DFT results

Q: What does r²SCAN give for NaKO (space group P4/nmm)?
A: The G is 19.1 GPa, the E is 49.9 GPa, the Poisson's ratio σ is 0.30, the density is 2.67 g cm⁻³, the bulk modulus under hydrostatic loading is 42.3 GPa and the elastic anisotropy index Aᵁ is 0.66.

Q: What does r²SCAN give for MgCu2Se2 (space group Pnnm)?
A: The CBM effective mass is 0.09 m0.

Q: What does HSE06 give for In2GeI8 (space group C2/m)?
A: The calculated direct gap E_g^dir is 2.52 eV, the calculated E_g (with SOC) is 2.22 eV and the calculated lowest direct energy gap with spin–orbit effects is 2.30 eV.

Q: What does r²SCAN give for Eu2O2CN2 (space group P-3m1)?
A: The worst-axis ρ_0λ is 753 ×10⁻¹⁶ Ω m² and the current spin polarisation P is 100 %.

Q: What does r²SCAN give for Sn2CoFe (space group P2/m)?
A: The net magnetic moment μ is 0.00 μB/atom.

Q: What does r2SCAN+U+rVV10 give for V3MgI8 (space group C2/m)?
A: The E_hull is 0.0 meV per atom, the density is 4.99 g cm⁻³ and the E_form (SOC) is -0.867 eV per atom.

Task: estimate the r2SCAN+rVV10 result for TlCdI3 (space group Pnma).
Answer: n(Tl 6s) per atom summed over filled states 2.0, occupied Tl 6s band center relative to the valence band maximum -4.08 eV, n(Tl 6p) per atom summed over filled states 0.9, n(Cd 4d) per atom summed over filled states 10, occupied Cd 4d band center relative to the valence band maximum -7.97 eV and n(I 5p) per atom summed over filled states 5.4

Task: estimate the r²SCAN result for VRuCaO6 (space group P-31c).
Answer: mean Ca Bader volume 12.2 Å³, mean Ru Bader volume 9.8 Å³, mean V Bader volume 6.2 Å³ and mean O Bader volume 13.6 Å³

Q: What does r2SCAN shifted to the HSE06 gap give for PaTlK2F8 (space group I-4m2)?
A: The real part of the refractive index at 589 nm with the electric field perpendicular to c is 1.61 and the refractive index n_c at 589 nm is 1.63.

Q: What does r²SCAN give for NpFeRbN3 (space group P-1)?
A: The mean Rb Bader volume is 27.0 Å³, the mean Fe Bader volume is 10.3 Å³, the mean Np Bader volume is 17.6 Å³ and the mean N Bader volume is 17.2 Å³.

Q: What does r²SCAN give for AgMg3Sr (space group P21/m)?
A: The ⟨q_Bader⟩(Sr) is 1.26 e, the ⟨q_Bader⟩(Mg) is 0.44 e and the ⟨q_Bader⟩(Ag) is -2.58 e.

Task: estimate the r2SCAN+rVV10 result for BiAg8Te6 (space group R-3).
Answer: V/N 25.6 Å^3/atom

Task: estimate the r2SCAN+rVV10 result for Nb6LaRbCl18 (space group R3).
Answer: occupied Nb 4d band center relative to the valence band maximum -3.21 eV, n(Cl 3p) per atom summed over filled states 5.3 and occupied Cl 3p band center relative to the valence band maximum -4.36 eV

Task: estimate the r2SCAN+rVV10 result for C2H3N3S (space group P21/c).
Answer: n(C 2p) per atom summed over filled states 2.4, occupied C 2p band center relative to the valence band maximum -5.76 eV, n(H 1s) per atom summed over filled states 0.6, occupied H 1s band center relative to the valence band maximum -7.71 eV, n(N 2p) per atom summed over filled states 3.7 and occupied N 2p band center relative to the valence band maximum -4.66 eV

Q: What does r²SCAN give for AlLaGe (space group I41md)?
A: The worst-axis ρ_0λ is 153 ×10⁻¹⁶ Ω m².

Q: What does r²SCAN give for MgAuAl (space group Pnma)?
A: The spectral width of the hyperbolic regime is 0.00 eV and the average interband dielectric loss factor ε″ over the 800–2500 nm band is 53.

Task: estimate the r2SCAN+rVV10 shifted to the HSE06 gap result for AcH2I (space group P-3m1).
Answer: static index of refraction (electronic only) 2.17, electronic part of the relative permittivity (ε_el) 4.72, refractive index at 589 nm 2.26, Δn (long-wavelength limit) 0.007, Δn at 589 nm 0.008 and Abbe number (ν_d) 19

Q: What does r2SCAN+rVV10 give for YLaTe3 (space group Pnma)?
A: The G is 26.5 GPa, the E is 68.6 GPa, the Poisson's ratio σ is 0.29, the density is 6.28 g cm⁻³, the bulk modulus under hydrostatic loading is 54.4 GPa and the elastic anisotropy index Aᵁ is 0.47.

Task: estimate the r²SCAN result for PtPd14V (space group P4/mmm).
Answer: plasma energy 4.51 eV, root-mean-square Fermi velocity 3.15 ×10⁵ m/s, λ × ρ_0 9.65 ×10⁻¹⁶ Ω m², minimum plasma energy ħω_p 4.03 eV, ω_p,max 4.72 eV and product of bulk resistivity and mean free path (ρ_0λ) along the optimal axis 8.81 ×10⁻¹⁶ Ω m²

Task: estimate the r²SCAN result for Zn2Au6Pd (space group C2/m).
Answer: plasma energy 6.69 eV, root-mean-square Fermi velocity 10.3 ×10⁵ m/s, λ × ρ_0 12.2 ×10⁻¹⁶ Ω m², minimum plasma energy ħω_p 6.14 eV, ω_p,max 7.32 eV and product of bulk resistivity and mean free path (ρ_0λ) along the optimal axis 10.6 ×10⁻¹⁶ Ω m²

Task: estimate the r²SCAN result for Sr2Mg5In5 (space group Pmmm).
Answer: worst-axis ρ_0λ 19.9 ×10⁻¹⁶ Ω m²

Q: What does r2SCAN+U give for InFeAc2O6 (space group C2/m)?
A: The n(Ac 6d) per atom summed over filled states is 1.1, the occupied Ac 6d band center relative to the valence band maximum is -3.01 eV, the n(Ac 5f) per atom summed over filled states is 0.4, the occupied Ac 5f band center relative to the valence band maximum is -2.74 eV, the n(O 2p) per atom summed over filled states is 4.9 and the occupied O 2p band center relative to the valence band maximum is -2.50 eV.

Task: estimate the r²SCAN result for Al2CuRh4Mn (space group P4/mmm).
Answer: mean Mn Bader volume 9.8 Å³, mean Rh Bader volume 18.7 Å³, mean Cu Bader volume 10.5 Å³ and mean Al Bader volume 5.5 Å³

Task: estimate the r2SCAN+rVV10 result for Y[B(OH)4](SO4)·2H2O (space group P-1).
Answer: m_h* (DOS) 6.3 m0, valence-band effective DOS at 300 K 4e+20 cm⁻³ and energy spacing of the two uppermost valence bands 0.01 eV